First-principles data

formula  system  functional  remark  result
bare Mo(110)  reaction C4H10O3P* → C4H10O2P* + O* at a full inhibitor layer of butylphosphonic acid (bound by BuPO3H2 → PC4H10O3* + ½ H2; 5.9 per nm²), 1.54 nm² cell  transition-state theory on r²SCAN+rVV10  this method missed its lab check on layers' densities and losses; a structure isn't fully relaxed; faster ways of decomposing weren't searched; other bonds change too; the product can fall back, so it assumes a further step that takes 1 s; the products may lie far above their lowest places  log10 of the net turnover frequency in s⁻¹ at 150 °C, neglecting competing reactions -7.7; log10 of the net turnover frequency in s⁻¹ at 250 °C, neglecting competing reactions -3.7; log10 of the net turnover frequency in s⁻¹ at 350 °C, neglecting competing reactions -1.4; log10 of the net turnover frequency in s⁻¹ at 450 °C, neglecting competing reactions -1.0
amorphous Al2O3 with 7.2 OH per nm²  reaction O-[C4H12NSi]* + MoO2Br2 → O-MoOBr2(O[C4H12NSi])* at a full inhibitor layer of bis(dimethylamino)dimethylsilane (bound by SiMe2(NMe2)2 + H* → SiC4H12N* + C2H7N; 1.8 per nm²), less one molecule per cell,, 1.11 nm² cell, gas at 10 Pa  transition-state theory on optB88-vdW//r²SCAN+rVV10  not checked against measurements; an unconfirmed saddle; one patch of a glass that a learned potential made; other bonds change too; the product can fall back, so it assumes a further step that takes 1 s; the slab has a lower form; with estimated vibrations  log10 of the net turnover frequency in s⁻¹ at 250 °C, neglecting competing reactions -4.4; log10 of the net turnover frequency in s⁻¹ at 400 °C, neglecting competing reactions -6.5; log10 of the net turnover frequency in s⁻¹ at 550 °C, neglecting competing reactions -7.9
bare W(110)  reaction FC6H4NH2 → C6H5FN* + H* (by N-H scission), 1.13 nm² cell, gas at 10 Pa  transition-state theory on r²SCAN+rVV10  this method missed its lab check on sticking probabilities; assumes that the H is carried off  log10 of the net turnover frequency in s⁻¹ at 150 °C, neglecting competing reactions 4.2; log10 of the net turnover frequency in s⁻¹ at 250 °C, neglecting competing reactions 4.3; log10 of the net turnover frequency in s⁻¹ at 350 °C, neglecting competing reactions 4.3; log10 of the net turnover frequency in s⁻¹ at 450 °C, neglecting competing reactions 4.3
amorphous SiO2 with 4.1 OH per nm²  reaction O-H* + MoCl5 → O-MoCl4* + HCl at a full inhibitor layer of CF3COOH (bound by CF3COOH + OH* → C2O2F3* + H2O; 3.4 per nm²), less one molecule per cell,, 1.45 nm² cell, gas at 10 Pa  transition-state theory on rev-vdW-DF2//r²SCAN+rVV10  not checked against measurements; one patch of a glass that a learned potential made; the slab has a lower form; with estimated vibrations  log10 of the net turnover frequency in s⁻¹ at 250 °C, neglecting competing reactions -5.7; log10 of the net turnover frequency in s⁻¹ at 400 °C, neglecting competing reactions -4.7; log10 of the net turnover frequency in s⁻¹ at 550 °C, neglecting competing reactions -3.9
amorphous HfO2 with 6.7 OH per nm²  reaction O-H* + Hf(MeCp)2Me(OMe) → O-Hf(MeCp)2(OMe)* + CH4 (Hf(MeCp)2Me(OMe) = methoxo(methyl)bis(methylcyclopentadienyl)hafnium) at a full inhibitor layer of aniline (bound by aniline + OH* → C6H6N* + H2O; 4.2 per nm²), 1.19 nm² cell, gas at 10 Pa  transition-state theory on optB88-vdW//r²SCAN+rVV10  not checked against measurements; a surface atom is drawn up, over an unknown barrier; from a constrained structure, not a true saddle; one patch of a glass that a learned potential made; the final products' energy is unknown; with estimated vibrations  log10 of the net turnover frequency in s⁻¹ at 150 °C, neglecting competing reactions -34.1; log10 of the net turnover frequency in s⁻¹ at 250 °C, neglecting competing reactions -28.5; log10 of the net turnover frequency in s⁻¹ at 350 °C, neglecting competing reactions -24.7
bare Ru(0001)  reaction Ru(EtCp)(dmpd) → C14H19Ru* + H* (by C-H scission; Ru(EtCp)(dmpd) = (2,4-dimethylpentadienyl)(ethylcyclopentadienyl)ruthenium) at a full inhibitor layer of butanal (bound by butanal → C4H7O* + ½ H2; 3.8 per nm²), less one molecule per cell,, 1.57 nm² cell, gas at 10 Pa  transition-state theory on r²SCAN+rVV10  not checked against measurements; assumes that the H is carried off; with estimated vibrations  log10 of the net turnover frequency in s⁻¹ at 150 °C, neglecting competing reactions 2.9; log10 of the net turnover frequency in s⁻¹ at 250 °C, neglecting competing reactions 2.2; log10 of the net turnover frequency in s⁻¹ at 350 °C, neglecting competing reactions 1.7
amorphous Si3N4 with 4.3 NH2 and 4.3 NH per nm²  reaction N-H* + HfCl4 → N-HfCl3* + HCl at a full inhibitor layer of 1,2-ethanedithiol (bound by ethanedithiol + NH2* → C2H5S2* + NH3; 3.4 per nm²), 1.16 nm² cell, gas at 10 Pa  transition-state theory on optB88-vdW//r²SCAN+rVV10  not checked against measurements; from a constrained structure, not a true saddle; its edge-sharing tetrahedra may be unusually reactive; one patch of a glass that a learned potential made; the reference layer relaxed to a lower form; the slab has a lower form; with estimated vibrations  log10 of the net turnover frequency in s⁻¹ at 150 °C, neglecting competing reactions -10.7; log10 of the net turnover frequency in s⁻¹ at 250 °C, neglecting competing reactions -8.3; log10 of the net turnover frequency in s⁻¹ at 350 °C, neglecting competing reactions -7.3
bare TiN(100)  reaction [C2H3O2]* + Mo(NtBu)2(NMe2)2 → NMe2* + [C2H3O2]Mo(NtBu)2(NMe2)* (Mo(NtBu)2(NMe2)2 = bis(tert-butylimido)bis(dimethylamido)molybdenum) at a full inhibitor layer of acetic acid (bound by AcOH → C2H3O2* + ½ H2; 5.6 per nm²), less one molecule per cell,, 1.78 nm² cell, gas at 10 Pa  transition-state theory on r²SCAN+rVV10  not checked against measurements; other bonds change too; the product can fall back, so it assumes a further step that takes 1 s; with estimated vibrations  log10 of the net turnover frequency in s⁻¹ at 150 °C, neglecting competing reactions -19.6; log10 of the net turnover frequency in s⁻¹ at 250 °C, neglecting competing reactions -18.1; log10 of the net turnover frequency in s⁻¹ at 350 °C, neglecting competing reactions -18.2
hydroxylated m-ZrO2(-111) surface (4.5 bridging OH/nm²)  reaction O-H* + HfCl4 → O-HfCl3* + HCl at a full inhibitor layer of trimethoxy(propyl)silane (bound by Si(nPr)(OMe)3 + H* → SiC5H13O2* + CH4O; 2.3 per nm²), at a gas pressure of 10 Pa, in a 1.33 nm² simulation cell  transition-state theory on rev-vdW-DF2//r²SCAN+rVV10  not checked against measurements; other bonds change too; with estimated vibrations  log10 of the net turnover frequency in s⁻¹ at 150 °C, neglecting competing reactions -13.5; log10 of the net turnover frequency in s⁻¹ at 250 °C, neglecting competing reactions -11.1; log10 of the net turnover frequency in s⁻¹ at 350 °C, neglecting competing reactions -9.5